DFT results

Within HSE06 on r2SCAN geometries, a Zn atom (bonded to 4 O; 3.16 Å from the defect) at an O vacancy holding one H (charge +1; as H on metal; the missing O was bonded to 4 Zn; nearest metals Zn at 1.9 Å, Zn at 1.9 Å, Zn at 2.4 Å, Zn at 3.1 Å and Zn at 3.2 Å) in amorphous indium-zinc oxide (1:2 In:Zn) (remark: such values missed their lab check; a learned potential made the glass) is found to have a C_Q (e²qQ/h) of ⁶⁷Zn of -23.3 MHz.
A C atom (bonded to 3 H and C; 2.8 Å above the adsorbate-free surface's top heavy atom; one of 2 alike) of intact adsorbed tBuCOOH on bare TiN (100) substrate (coverage 0.86 per nm²) was studied in r2SCAN ΔSCF on r2SCAN+rVV10 geometries (remark: not checked against measurements; at best metastable, as a reacted form is lower), where its initial-state part of the C 1s shift (relative to C bonded to 3 H and C in gaseous tBuCOOH, a mean over 3 such atoms, after adding the adsorbate-free surface's work function) equals -0.01 eV.